Calculated properties

Formula	System	Theory	Lowest Hirshfeld spin population on one dimethylamido ligand	Highest Hirshfeld spin population on one dimethylamido ligand
gaseous HfCp(NMe2)3⁺	doublet, cation of: (cyclopentadienyl)tris(dimethylamido)hafnium	ωB97X-D3(BJ)	0.01	0.91
gaseous GeH2(NMe2)2⁺	doublet, cation of: bis(dimethylamino)germane	ωB97X-D3(BJ)	-0.01	0.95
gaseous SiH(NMe2)3⁺	doublet, cation of: tris(dimethylamino)silane (3DMAS)	ωB97X-D3(BJ)	0.00	0.52
gaseous InCl(NMe2)2⁺	doublet, cation of: chlorobis(dimethylamido)indium	ωB97X-D3(BJ)	0.01	0.97
gaseous HfBr(NMe2)3⁺	doublet, cation of: bromotris(dimethylamido)hafnium	ωB97X-D3(BJ)	0.00	0.91
gaseous Ta(NtBu)(NMe2)3⁺	doublet, cation of: (tert-butylimido)tris(dimethylamido)tantalum	ωB97X-D3(BJ)	-0.01	0.26